Simulation summary

Crystal, Space group, System, Functional, Distance between the W-W neighbours that the load stretches most (at 17.5% shear strain) [Å], Distance between the W-W neighbours that the load stretches most (at 21% shear strain) [Å], Distance between the W-W neighbours that the load stretches most (at 24.5% shear strain) [Å], Distance between the W-W neighbours that the load stretches most (at 25.8% shear strain) [Å], Distance between the W-W neighbours that the load stretches most (at 28% shear strain) [Å], Distance between the W-W neighbours that the load stretches most (at 31.5% shear strain) [Å]
W, Pm-3n, "A15 crystal, shear plane (011), shear direction [100], cell otherwise free to relax", r²SCAN, 2.985, 3.018, 3.049, 3.060, 3.078, 3.109